DFT results

TaCo7 (Fm-3m) was studied in PBEsol, where its density of states within about 0.4 eV of the Fermi level equals 1.194 states/eV per atom, its spin polarisation near the Fermi level equals -40.27 % and its largest spin moment on one atom equals 1.793 μB. Within HSE06, C substituting for N (next to 5 Ti and 1 Zr) in HfZr3Ti4N4 (Pm) (1 in 8) is found to have a density of states within about 0.4 eV of the Fermi level of 0.341 states/eV per atom.